Ti2BN (Cmcm), applied [100]–[010] shear of +2.25% | DFT-r2SCAN | lowest optical phonon at the zone centre (negative if imaginary): 181.4 cm⁻¹
ScZr3Al2 (P-4m2) | MACE-MPA-0 (machine-learned potential) (remark: without LO-TO splitting) | highest zone-center phonon: 205 cm⁻¹